r²SCAN+rVV10 gives ZrTe$_{2}$S$_{6}$ (C2/m) an electron effective mass along [010] of 0.24 m₀, a conduction-band effective mass at 14° from [101] of 0.76 m₀ and a conduction-band effective mass at 6° from [10$\bar{1}$] of 4.5 m₀. DFT-r2SCAN predicts that WK$_{2}$O$_{2}$F$_{4}$ (C2/m) has an electron effective mass along [010] of 4.1 m₀. DFT-r2SCAN gives lithium magnesium rhenium nitride (LiMg$_{2}$ReN$_{4}$) (Pmn2$_{1}$) a m$_{e}$* along a of 1.4 m₀, a conduction-band effective mass along c of 1.9 m₀ and an electron effective mass along [010] of 5.0 m₀. DFT-r2SCAN predicts that ZrPbGeO$_{5}$ (C2/c) has a m$_{e}$* at 6° from the ab-plane normal of 0.67 m₀, an effective mass of electrons at an angle of 6° to the crystallographic a axis of 1.0 m₀ and an electron effective mass along [010] of 5.2 m₀. DFT-r2SCAN predicts that lanthanum titanium niobium oxide (LaTiNbO$_{6}$) (Pna2$_{1}$) has a conduction-band effective mass along c of 1.4 m₀, a m$_{e}$* along a of 3.1 m₀ and an electron effective mass along [010] of 19 m₀. r²SCAN+rVV10 predicts that cesium rubidium palladium hydride (CsRbPdH$_{2}$) (R3m) has an electron effective mass in the ab plane of 0.83 m₀ and a conduction-band effective mass along c of 0.82 m₀. DFT-r2SCAN gives Na2Hg(CO3)2 (R-3) an electron effective mass in the ab plane of 0.59 m₀ and a conduction-band effective mass along c of 1.2 m₀. r²SCAN+U gives AgZnNiF6 (C2/c) a conduction-band effective mass at 25° from [101] of 1.3 m₀, a conduction-band effective mass at 8° from [10$\bar{1}$] of 4.0 m₀ and an electron effective mass along [010] of 10 m₀. r²SCAN+U predicts that MnZnP$_{2}$O$_{7}$ (P$\bar{1}$) has a conduction-band effective mass at 12° from [01$\bar{1}$] of 0.45 m₀, an effective mass of electrons at an angle of 24° to the crystallographic a axis of 0.48 m₀ and a conduction-band effective mass at 9° from [1$\bar{1}$$\bar{1}$] of 0.54 m₀. DFT-r2SCAN gives K$_{4}$Ru(NO$_{2}$)$_{6}$ (potassium hexanitroruthenate(II)) (R$\bar{3}$) an electron effective mass in the ab plane of 14 m₀ and a conduction-band effective mass along c of 7.5 m₀. r²SCAN+U predicts that BiNiB3O7 (Aem2) has a conduction-band effective mass along c of 0.56 m₀, a m$_{e}$* along a of 0.69 m₀ and an electron effective mass along [010] of 1.1 m₀. r²SCAN+rVV10 predicts that Fr2PtH4 (I4/mmm) has an electron effective mass in the ab plane of 0.39 m₀ and a conduction-band effective mass along c of 1.0 m₀.